bond scission of adsorbed CH2CC(O)O that gives CHCC(O)O* and H* on iridium (100) by harmonic transition-state theory on optB88-vdW//rev-vdW-DF2 (remark: the same calculation in rev-vdW-DF2 missed its lab check on barriers) => log10 of the rate constant of the forward reaction in s⁻¹ at 200 °C 8.8, log10 of the rate constant of the forward reaction in s⁻¹ at 300 °C 9.5, log10 of the rate constant of the forward reaction in s⁻¹ at 400 °C 10.1, log10 of the reverse rate coefficient in s⁻¹ per surface site at 300 °C, for unit coverages of the reacting species 7.3
surface reaction Ru(CH3)(CO)2_ads → Ru(CH3)(CO)_ads + CO_ads over Ru(0001) by harmonic transition-state theory on RPBE//rev-vdW-DF2 (remark: a ligand is bound by another atom than usual) => log10 of the rate constant of the forward reaction in s⁻¹ at 200 °C 11.8, log10 of the rate constant of the forward reaction in s⁻¹ at 300 °C 12.0, log10 of the rate constant of the forward reaction in s⁻¹ at 400 °C 12.2
the reaction Ti(CH3CH(CH3)O)(CH3C(CH3)O)* → Ti(CH3CH(CH3)O)* + CH3C(CH3)O* on Si/Ti-terminated Ti5Si3(0001) by harmonic transition-state theory on RPBE//rev-vdW-DF2 (remark: the program warned about an electronic state; the saddle has no imaginary mode on a rigid slab) => log10 of the rate constant of the forward reaction in s⁻¹ at 200 °C 7.0, log10 of the rate constant of the forward reaction in s⁻¹ at 300 °C 8.0, log10 of the rate constant of the forward reaction in s⁻¹ at 400 °C 8.6, log10 of the reverse rate coefficient in s⁻¹ per surface site at 300 °C, for unit coverages of the reacting species 7.4
reaction Al(C2H5)(Cp)* → Al(C2H5)* + (Cp)* on Al/Ru-terminated RuAl(110) by harmonic transition-state theory on RPBE//rev-vdW-DF2 (remark: an adsorbate's ring lies on the surface, and has nearly left its metal) => log10 of the rate constant of the forward reaction in s⁻¹ at 200 °C 12.4, log10 of the rate constant of the forward reaction in s⁻¹ at 300 °C 12.5, log10 of the rate constant of the forward reaction in s⁻¹ at 400 °C 12.7